Simulation summary

SrCu6Ga4 [P-6m2] by r2SCAN -> electron occupation of the 3d subshell per copper atom 9.7, occupied Cu 3d band centre relative to EF -3.27 eV, electron occupation of the 4s subshell per gallium atom 1.4, occupied Ga 4s band centre relative to EF -6.50 eV, electron occupation of the 4p subshell per gallium atom 2.7, occupied Ga 4p band centre relative to EF -3.18 eV
Li4CePu3S8 [R-3m] by r2SCAN shifted to the HSE06 gap -> n⊥c (λ = 589 nm) 2.68, refractive index along the c axis at 589 nm 2.23
FrAsSe3 [P2_1] by HSE06 -> theoretical lowest direct bandgap 2.15 eV, theoretical band gap with SOC 2.05 eV, theoretical direct band gap with SOC 2.06 eV
Ba2SrZn3F12 [R-3m] by r2SCAN -> stiffness coefficient c11 101 GPa, stiffness coefficient c12 57.4 GPa, stiffness coefficient c13 50.0 GPa, stiffness coefficient c33 112 GPa, stiffness coefficient c44 19.6 GPa, stiffness coefficient c14 6.0 GPa
Cr3IrB3 [Cmcm] by r2SCAN -> bulk resistivity times mean free path along the axis where the product is largest 247 ×10⁻¹⁶ Ω m²
La5Ru3Ga2 [I213] by r2SCAN -> stiffness coefficient c11 119 GPa, stiffness coefficient c12 53.2 GPa, stiffness coefficient c44 18.3 GPa
Re3N [P-6m2] by r2SCAN -> small-sphere absorption in water over the 400–700 nm range 8.4 μm²/μm³, small-sphere absorption in water over the 700–1350 nm range 5.1 μm²/μm³
Mo2Co3Rh3 [P-6m2] by r2SCAN -> formation energy from the elements -0.06 eV per atom